crystal	system	method	remark	lowest-energy charge state throughout the monolayer MoS2 gap [e]
an O vacancy with added Cl near the interface of amorphous Al2O3 on monolayer MoS2	1.5 Å into the amorphous Al2O3 from interface 1	r2SCAN+rVV10	one site in one model; shallow levels aren't counted	1
an O dangling bond (backed by three Hf) with added H near the interface of amorphous HfO2 on monolayer MoS2	1.5 Å into the amorphous HfO2 from interface 2	HSE06+D3(BJ)	one site in one model; shallow levels aren't counted; a lower structure may be missing	0.00